[r2SCAN] RhTaTi3 in C2/m: R at λ = 450 nm = 52 %, R at λ = 550 nm = 58 %, R at λ = 633 nm = 61 %, R at λ = 650 nm = 61 %
[r2SCAN] La2YCu2 in P4/mbm: bulk modulus B_0 = 50 GPa
[r2SCAN+rVV10] C7H8Cl2O4 in C2: calculated E_g^dir = 4.04 eV
[r2SCAN+rVV10] Tl3Y3PaS8 in R-3m: occupied Pa 5f band centre relative to the VBM = -1.30 eV, number of electrons in occupied 3p states per S atom = 4.6, occupied S 3p band centre relative to the VBM = -3.59 eV
[HSE06] Br2HgPb in R-3m: calculated energy band gap = 2.20 eV
[r2SCAN] AgNbPd14 in P4/mmm: R at λ = 450 nm = 63 %, R at λ = 550 nm = 69 %, R at λ = 633 nm = 69 %, R at λ = 650 nm = 69 %
[r2SCAN] ordered Mn3Ga0.5Al0.5 in P4/mmm: worst-axis ρ_0λ = 44.0 ×10⁻¹⁶ Ω m²
[r2SCAN] ordered Hf0.5Zr0.5Pd in Amm2: mean atoms-in-molecules (AIM) charge on Hf = 1.64 e, mean atoms-in-molecules (AIM) charge on Zr = 1.63 e, mean atoms-in-molecules (AIM) charge on Pd = -1.64 e